Computed values

| formula | space group | theory | result |
|---|---|---|---|
| C17H12F12N12 | I-4, No. 82 | r²SCAN+rVV10 shifted to the HSE06 gap | lowest photon energy with direct absorption coefficient α_dir ≥ 1 μm⁻¹ 6.30 eV; calculated optical absorption onset relative to Eg 0.02 eV; lowest photon energy with direct absorption coefficient α_dir ≥ 10 μm⁻¹ 6.39 eV; coefficient of direct absorption for 589 nm light 0.00 per μm; ideal solar cell efficiency for a 0.5 μm thick absorber with direct absorption only 0.0 % |
| Ba2Mg3Sn4 | C2/m, No. 12 | DFT-r2SCAN | Fermi-level density of states g(EF) in the presence of SOC 0.30 per eV per atom |
| Hf5MnSn2 | I4/mcm, No. 140 | DFT-r2SCAN | 5p orbital population per Sn atom (occupied states) 3.1; band center ε_5p − EF of occupied Sn states -2.98 eV |
| Yb2RhIrO6 | C2/m, No. 12 | DFT-r2SCAN | mean Bader atomic volume of ytterbium 11.6 Å³; mean Bader atomic volume of rhodium 11.8 Å³; mean Bader atomic volume of iridium 12.7 Å³; mean Bader atomic volume of oxygen 10.5 Å³ |
| PaPd6Cu | P4/mmm | DFT-r2SCAN | imaginary part of the interband dielectric function at 3 eV 23; imaginary part of the interband dielectric function at 5 eV 10 |
| TiCoGa | R3m, No. 160 | DFT-r2SCAN | ωp 1.90 eV; root-mean-square Fermi velocity 2.33 ×10⁵ m/s; bulk resistivity × electron mean free path 34.2 ×10⁻¹⁶ Ω m²; ħω_p,min 1.29 eV; largest principal value of ωp 2.14 eV; best-axis ρλ 29.1 ×10⁻¹⁶ Ω m² |
| LiPaBr6 | C2, No. 5 | r²SCAN+rVV10 | avg. Bader charge (Li) 0.91 e; avg. Bader charge (Pa) 2.43 e; avg. Bader charge (Br) -0.56 e |
| La8Co2Ag3 | C2/m, No. 12 | DFT-r2SCAN | 4d orbital population per Ag atom (occupied states) 9.7; band center ε_4d − EF of occupied Ag states -5.20 eV |
| FeOF | P2_1/c, No. 14 | r²SCAN+U | hole effective mass at 2° from the normal to the ab plane 1.9 m_0; hole effective mass along b 4.0 m_0; hole band mass in a direction inclined at 2° to [100] 13 m_0 |
| BaZnMn2F8 | P2/m, No. 10 | DFT-HSE06 | calculated bandgap energy 4.74 eV |
| SrPuO4 | C2/m, No. 12 | DFT-r2SCAN | 46 component of the elastic stiffness tensor in Voigt notation 7.3 GPa |
| BaNiSn3 | I4mm | DFT-r2SCAN | σ_abs/V for a small spherical nanoparticle in water at λ = 400–700 nm 16 μm²/μm³; σ_abs/V for a small spherical nanoparticle in water at λ = 700–1350 nm 5.0 μm²/μm³ |
| Zn4CrSe5 | Cm, No. 8 | DFT-r2SCAN | m(Cr) 3.47 μB |
| CuRhIrS4 | Imma, No. 74 | DFT-r2SCAN | volume per atom 16.9 Å^3/atom |
| Sc6As2P3Te | C2/m | DFT-r2SCAN | ωp 3.15 eV; root-mean-square Fermi velocity 6.33 ×10⁵ m/s; bulk resistivity × electron mean free path 32.3 ×10⁻¹⁶ Ω m²; ħω_p,min 2.74 eV; largest principal value of ωp 3.54 eV; best-axis ρλ 26.7 ×10⁻¹⁶ Ω m² |
| La6Se5S | C2/m, No. 12 | r²SCAN+rVV10 | 5d orbital population per La atom (occupied states) 2.1; 4f orbital population per La atom (occupied states) 0.2; band center ε_4f − EF of occupied La states -2.30 eV; 4p orbital population per Se atom (occupied states) 4.4; band center ε_4p − EF of occupied Se states -4.43 eV; 3p orbital population per S atom (occupied states) 4.4 |